{"formula": "amorphous InZnO_x (In/Zn = 5/1)", "case": "O atom (bonded to 2 In and 1 Zn at 1.90 to 2.10 Å), quenched, defect-free, sample ID 7", "xc": "HSE06 on r2SCAN geometries", "remark": "such values missed their lab check; a learned potential made the glass", "quadrupole coupling C_Q of ¹⁷O [MHz]": 6.09}
{"formula": "antipolar Pbca phase of HfO2 with In substituted on 6.25% of the cation sites and 1.56% of the O sites vacant for charge compensation", "case": "εxx = εyy = 0% referred to the polar phase's (111) plane, this phase's own lowest-energy orientation, one SQS realization, Hf30In2O63", "xc": "r2SCAN", "remark": "not checked against measurements", "shortest edge of the pseudocubic cell [Å]": 5.028, "middle edge of the pseudocubic cell [Å]": 5.062, "longest edge of the pseudocubic cell [Å]": 5.240}
{"formula": "CH3CCHC(CH2)O adsorbed on Al/Cu-terminated θ-CuAl2(101)", "xc": "RPBE//rev-vdW-DF2", "remark": "the same calculation in rev-vdW-DF2 missed its lab check", "formation energy (against CH4(g), H2O(g) and H2(g)) [eV]": 6.39}
{"formula": "Si(100)-(2×1), with one NH2 and one H on each dimer, and every NH2 on the same side of the row", "case": "surface Si atom (bonded to H and 2 Si, and to F of the adsorbate; 1.6 Å below the adsorbate-free surface's top heavy atom) beside reacted SF6 (split into F4S (with no bond to the surface) and 2 × F (on Si)), coverage 0.85 per nm²", "xc": "r2SCAN on r2SCAN+rVV10 geometries", "remark": "other products may be lower", "Bader charge of Si (ground state) [e]": 1.36, "Bader charge of Si (with the core hole, counting its charge) [e]": 0.52}
{"formula": "fluorite CaF2", "case": "Se atom occupying a F lattice site", "xc": "r2SCAN with HSE06 band edges", "remark": "a further charge may be stable; this method missed its lab check", "lowest stable charge [e]": -1}
{"formula": "aqueous oxidation of the Ge-Si bond of Ge(OH)2-Si on an edge of a ten-atom cage cut from silicon and capped with H, as on a (100) face, with Si elsewhere (a cluster model of SiGe) by HO2⁻", "case": "extra explicit H2O: 3, etchant: 1 mol/L, reaction type: multistep oxidation", "xc": "PBE0-D3(BJ)/SMD//B3LYP-D4", "remark": "this method missed its lab check; ωB97M-V's barriers for Ge and SiGe are far above those from measured etch rates", "Gibbs energy barrier at 25 °C (largest rise from the reactants or any minimum reached first) [kJ/mol]": 32.2, "log10 of the Eyring rate per bond in s⁻¹ (25 °C, 1 mol/L of etchant)": 7.2}
{"formula": "reaction of H3PO4 with Sc(OH)F(H2O)–NHSc(OH)2(H2O) (model compound for ScN) that cleaves the Sc–N linkage in aqueous solution", "case": "extra explicit waters: 3, etchant: 1 M, path: new group binds to the metal first", "xc": "ωB97M-V/SMD//B3LYP-D4", "remark": "this method missed its lab check; includes the metal's uptake of water; the metal may hold too few waters; forms with a further bridge, which can be much lower, were left out", "Gibbs energy of the reactant complex relative to the separated reactants (25 °C) [kJ/mol]": -121.9, "Gibbs energy of the first transition state relative to the separated reactants (Sc-O forms, 25 °C) [kJ/mol]": -107.4, "Gibbs energy of the intermediate relative to the separated reactants (with the bond whole and a new group other than water on the metal, 25 °C) [kJ/mol]": -161.5, "Gibbs energy of the second transition state relative to the separated reactants (Sc-N breaks and H transfer, 25 °C) [kJ/mol]": -109.4, "Gibbs energy of the product complex relative to the separated reactants (25 °C) [kJ/mol]": -223.7}
{"formula": "interstitial H in amorphous In-Ga-Zn oxide (In:Ga:Zn = 3:1:1)", "case": "168-atom sample no. 7", "xc": "HSE06 + transition-state theory with r2SCAN prefactors", "remark": "a learned potential made the glass; the activation energy is too high, to judge by measurements", "log10 of the defect's diffusivity in cm²/s (charge +1, at 200 °C)": -13.9}
{"formula": "InGaZnO4", "sg": "P2/m", "case": "Hf on In's site next to Zn on Ga's site, Ga and Zn ordered in rows, charge +1, spin 1/2, on the In site with 6 O at a mean 2.19 Å, about Cs symmetry, nucleus: Ga with 5 O at 1.88 to 1.99 Å, 1.94 Å from the atom with the most spin", "xc": "PBEsol on HSE06 geometries", "remark": "not a gapped ground state in this method; the isotropic part lacks core polarization", "isotropic ⁶⁹Ga hyperfine coupling a [MHz]": -46.8, "axial ⁶⁹Ga hyperfine coupling b (A∥ = a + 2b) [MHz]": 0.25}
{"formula": "β-Ga2O3 (C2/m) with Nb on 1.67% of the Ga sites (6.3×10²⁰ cm⁻³)", "case": "periodic array of neutral dopants, site beside 6 O, at the undoped r2SCAN lattice, site symmetry m, no spin-orbit coupling", "xc": "TASK on r2SCAN geometries", "remark": "the same calculation in HSE06 missed its lab check; dopant states pin the Fermi level, so the carrier count is an estimate", "rise of the absorption edge (undoped host with as many electrons in rigid bands) [eV]": 0.507, "optical effective mass (undoped host with as many electrons in rigid bands) [m_e]": 0.365, "unscreened plasma energy (undoped host with as many electrons in rigid bands) [eV]": 1.07}
{"formula": "the reaction CH3OH* → CH2OH* + H* on Ru(0001) precovered with 5.9 C2H5 per nm²", "case": "1.02 nm² cell", "xc": "optB88-vdW//rev-vdW-DF2", "remark": "the same calculation in rev-vdW-DF2 missed its lab check on clean surfaces' barriers; the barrier may be too high, as the path starts above the reactants' lowest state", "activation barrier from the adsorbed reactant [eV]": 1.25, "reverse activation barrier from the separately adsorbed products [eV]": 0.93, "energy of the transition state relative to the gas-phase reactant [eV]": 0.86}
{"formula": "gaseous GeH2(tBu)", "case": "name: (tert-butyl)dihydridogermanium", "xc": "G0W0@ωB97X-D3(BJ)//ωB97X-D3(BJ)", "remark": "not checked against measurements", "binding energy of occupied level 7 (counted from the highest, with levels of like energy grouped) [eV]": 13.3, "binding energy of occupied level 8 (counted from the highest, with levels of like energy grouped) [eV]": 13.9, "binding energy of occupied level 9 (counted from the highest, with levels of like energy grouped) [eV]": 15.0, "binding energy of occupied level 10 (counted from the highest, with levels of like energy grouped) [eV]": 15.2, "binding energy of occupied level 11 (counted from the highest, with levels of like energy grouped) [eV]": 16.9, "binding energy of occupied level 12 (counted from the highest, with levels of like energy grouped) [eV]": 17.3}
{"formula": "transfer of the cyclic C(CH2)CHCHCHCH ligand from adsorbed Pt(cyclo[C(CH2)CHCHCHCH])(CH3)3 to the Pt(111) surface, giving Pt(CH3)3* and cyclo[C(CH2)CHCHCHCH]*", "xc": "optB88-vdW//rev-vdW-DF2", "remark": "the same calculation in rev-vdW-DF2 missed its lab check; an adsorbate's ring lies on the surface, and has nearly left its metal", "activation barrier from the adsorbed reactant [eV]": 0.03}
{"formula": "wurtzite GaN", "sg": "P6_3mc", "case": "Ag atom occupying a Ga lattice site, charge 0, spin 1, about Cs symmetry, nucleus: Ga with 4 N at 1.92 to 1.95 Å, 3.85 Å from the atom with the most spin, mean of 2 alike", "xc": "HSE06", "remark": "the isotropic part lacks core polarization", "principal ⁶⁹Ga hyperfine value (smallest in size) [MHz]": -7.97, "principal ⁶⁹Ga hyperfine value (middle in size) [MHz]": -10.5, "principal ⁶⁹Ga hyperfine value (largest in size) [MHz]": -11.9}
{"formula": "calcium interstitial in amorphous Al3O3N", "case": "net charge 0, mean of per-cell minimum-energy sites", "xc": "r2SCAN", "remark": "this method missed its lab check; a learned potential made the glass", "distance from Ca to its nearest atom [Å]": 2.17}
{"formula": "MgZnO2", "sg": "Pmc2_1", "case": "H atom occupying an O lattice site, ordered alloy, 2a site coordinated by 2 Mg and 2 Zn at an average distance of 1.98 Å, chemical potentials set to those of the pure elements", "xc": "r2SCAN with HSE06 band edges", "remark": "not checked against measurements", "formation energy with Fermi level in mid gap [eV]": 3.53, "most stable charge with Fermi level in mid gap [e]": 1}